First-principles data

At the r2SCAN+rVV10 level, Ga4SnS4 in Pa-3, cubic shows a mass per unit volume of 4.40 g/cm³, a decomposition energy (negative if stable) of -3 meV per atom and a cohesion energy of 3.79 eV atom⁻¹. According to DFT-r2SCAN, LiAlSe2 in Pna21 has a mass per unit volume of 3.42 g/cm³, a decomposition energy (negative if stable) of -101 meV per atom and a cohesion energy of 3.82 eV atom⁻¹. At the r2SCAN+D4 level, AgHg2AlSe4 in I-42m shows a mass per unit volume of 6.63 g/cm³ and a decomposition energy (negative if stable) of 12 meV per atom. According to DFT-r2SCAN, corundum-type gallium sesquioxide has a mass per unit volume of 6.46 g/cm³ and a cohesion energy of 4.91 eV atom⁻¹. When Ga2O3 (R-3c) is measured, the density is 6.44 g/cm³ (α, X-ray density). When Ga2O3 (C2/m) is measured, the cohesive energy is 4.94 eV per atom (heats of formation). According to DFT-r2SCAN, SrYIr4 in F-43m, cubic has a mass per unit volume of 14.23 g/cm³, a cohesion energy of 6.32 eV atom⁻¹ and a total DOS at the Fermi energy of 0.96 per eV per atom. According to DFT-r2SCAN, potassium trifluorostannate(II) (KSnF3) in R3c, rhombohedral has a mass per unit volume of 3.62 g/cm³, a decomposition energy (negative if stable) of 44 meV per atom and a cohesion energy of 4.02 eV atom⁻¹. At the r2SCAN+rVV10 level, KBi2CuS4 in Cm, monoclinic shows a mass per unit volume of 5.49 g/cm³ and a cohesion energy of 3.43 eV atom⁻¹. According to DFT-r2SCAN, ordered Ta0.5Nb0.5C in P63/mmc, hexagonal has a mass per unit volume of 11.09 g/cm³, a cohesion energy of 8.09 eV atom⁻¹ and a total DOS at the Fermi energy of 0.17 per eV per atom. According to DFT-r2SCAN, CaZnIn in P63/mmc, hexagonal has a mass per unit volume of 5.12 g/cm³, a decomposition energy (negative if stable) of 22 meV per atom, a cohesion energy of 2.43 eV atom⁻¹ and a total DOS at the Fermi energy of 0.34 per eV per atom. At the optB86b-vdW level, KTa3Te6 in R-3, rhombohedral shows a mass per unit volume of 6.98 g/cm³ and a total DOS at the Fermi energy of 0.505 per eV per atom. At the DFT-r2SCAN level, Zr3O in P6322, hexagonal shows a mass per unit volume of 6.70 g/cm³, a decomposition energy (negative if stable) of 7 meV per atom, a cohesion energy of 6.49 eV atom⁻¹ and a total DOS at the Fermi energy of 0.69 per eV per atom. According to DFT-r2SCAN, antiperovskite Ho3AlC has a mass per unit volume of 7.82 g/cm³, a decomposition energy (negative if stable) of -84 meV per atom and a total DOS at the Fermi energy of 0.10 per eV per atom. According to r2SCAN+rVV10, Cs2AgPdI5 in Amm2, orthorhombic has a mass per unit volume of 5.05 g/cm³ and a cohesion energy of 2.76 eV atom⁻¹. At the DFT-PBEsol level, CaScPt2 in Fm-3m shows a mass per unit volume of 10.68 g/cm³ and a total DOS at the Fermi energy of 0.45 per eV per atom. According to DFT-r2SCAN, silver tantalate (AgTaO3) in F-43m, cubic has a mass per unit volume of 7.92 g/cm³, a decomposition energy (negative if stable) of 50 meV per atom and a cohesion energy of 6.05 eV atom⁻¹. As measured, AgTaO3 (perovskite type) has a density of 9.244 g/cm³ (X-ray cell volume). According to DFT-r2SCAN, Mg2Hg in I41/amd, tetragonal has a mass per unit volume of 6.65 g/cm³, a decomposition energy (negative if stable) of 63 meV per atom, a cohesion energy of 1.46 eV atom⁻¹ and a total DOS at the Fermi energy of 0.34 per eV per atom.